DFT results

[TM] TiFe4Au in F-43m (remark: doubtful: it includes the strain energy of another functional's geometry): E_f = -0.1 eV atom⁻¹
[SevenNet-0 (machine-learned potential)] MgLuPdAg in No. 216: E_f = -0.6 eV atom⁻¹
[DFT-PBEsol] Ca2AgAs in No. 225: E_f = -0.7 eV atom⁻¹
[DFT (r2SCAN)] Ag2LiInBr2Cl4 in No. 1: E_f = -1.2 eV atom⁻¹
[DFT (r2SCAN)] Fe4AlGa3Ge4 in No. 107: E_f = 0.0 eV atom⁻¹
[r2SCAN+D3(BJ)-ATM] Ba3SrNb2O9 in No. 164: E_f = -3.2 eV atom⁻¹
[DFT (r2SCAN)] BaAgI2Br in No. 5: E_f = -1.6 eV atom⁻¹
[r2SCAN+SOC] Au2GaSb in No. 166 (remark: doubtful: it includes the strain energy of another functional's geometry): E_f = -0.1 eV atom⁻¹
[N12] SnO2 in Pbca (remark: doubtful: it includes the strain energy of another functional's geometry): E_f = -1.6 eV atom⁻¹ [experiment: SnO2 (cassiterite, P42/mnm): formation enthalpy -581 kJ/mol (298 K)]
[PET-OMat-S (machine-learned potential)] La6N2Se3S in No. 5: E_f = -1.8 eV atom⁻¹
[DFT (LDA)] Ti6AuPd in No. 200: E_f = -0.4 eV atom⁻¹
[PET-OMAD-S+D3(BJ) (machine-learned potential)] YSc2InN4 in No. 99: E_f = -1.6 eV atom⁻¹
[hybrid DFT (HSE06)] Nb3Fe3Ni3InGa2 in No. 44: E_f = -0.1 eV atom⁻¹
[rSCAN] HfNbTi2C4 in P2/m (remark: doubtful: it includes the strain energy of another functional's geometry): E_f = -1.0 eV atom⁻¹
[optB86b-vdW] RhCuAg4 in No. 47 (remark: doubtful: it includes the strain energy of another functional's geometry): E_f = 0.2 eV atom⁻¹
[DFT-PBEsol] Nb3CN2 in I4/mmm: E_f = -1.0 eV atom⁻¹
[optB88-vdW] AgCu5 in No. 123: E_f = 0.0 eV atom⁻¹
[DFT (r2SCAN)] ZnInAsTe in No. 160: E_f = -0.5 eV atom⁻¹
[DFT-PBEsol] Mg3ZnSTe3 in No. 160: E_f = -0.8 eV atom⁻¹
[DFT-PBEsol] Heusler YAu2In in No. 225: E_f = -0.7 eV atom⁻¹
[optB86b-vdW] In3AlSbAs3 in No. 160 (remark: doubtful: it includes the strain energy of another functional's geometry): E_f = -0.2 eV atom⁻¹
[DFT (r2SCAN)] BeZn2SSe2 in No. 44: E_f = -0.9 eV atom⁻¹
[TPSS] Mg3ZnO4 in Cmmm (remark: doubtful: it includes the strain energy of another functional's geometry): E_f = -2.5 eV atom⁻¹
[hybrid DFT (HSE06)] Ta6Nb in R-3: E_f = 0.0 eV atom⁻¹